DFT results

| Crystal | Symmetry | Case | Method | Result |
|---|---|---|---|---|
| Ni20AlB14 | Fm-3m | - | r2SCAN | incompressibility 270 GPa |
| GdNi2 | Fd-3m | neutral Ni vacancy | r2SCAN | net magnetic moment of the vacancy supercell relative to the pristine supercell 0.35 μB |